DFT results

DFT (PBE) predicts that α-Si3N4 [P31c] (uniaxial [0001] strain of -2.4%) has an average strain perpendicular to the loading direction of 0.537 %. DFT (PBE) predicts that the copper indium oxide CuInO2 [R3m] (uniaxial [11-20] strain of -1.5%) has an average strain perpendicular to the loading direction of 0.656 %. DFT (PBE) gives NaNCO [R3m] (uniaxial [0001] strain of +2.4%) an average strain perpendicular to the loading direction of -0.807 %. DFT (PBEsol) predicts that wurtzite AlN (uniaxial [11-20] strain of -1.6%) has an average strain perpendicular to the loading direction of 0.400 %.